Computed values

Q: What does r2SCAN give for PtTa (001) (space group Pmma, orthorhombic) (19.9 Å film)?
A: The calculated VBM–CBM gap is 0.00 eV.
When bulk PtTa (phase not stated) is measured, the band gap is 0 eV (a metal, no gap).